[DFT-r2SCAN] tetragonal YLaSb2O8 (I-4, No. 82) (remark: signs depend on the cell's orientation): piezoelectric stress coefficient (e14) = -0.13 C/m², piezoelectric stress coefficient (e15) = 0.00 C/m², piezoelectric stress coefficient (e31) = -0.07 C/m², piezoelectric stress coefficient (e36) = -0.09 C/m²
[DFT-r2SCAN] monoclinic bismuth vanadate (BiVO4) (C2, No. 5) (remark: signs depend on the cell's orientation): piezoelectric stress coefficient (e34) = 0.96 C/m², piezoelectric stress coefficient (e36) = -0.35 C/m²